First-principles data

| formula | case | method | d<sub>min</sub>(Si-Ru) [Å] | nearest-neighbour Si–Si spacing (minimum) [Å] | Bader-analysis charge state of the silicon solute (negative = electrons gained) [e] | expansion normal to the boundary relative to the clean boundary [Å] |
|---|---|---|---|---|---|---|
| Si at the (10-12)[1-210] symmetric tilt grain boundary in hcp Ru | substituting for Ru, 5.84 solute atoms per nm² | r²SCAN | 2.46 | 2.70 | 0.65 | -0.19 |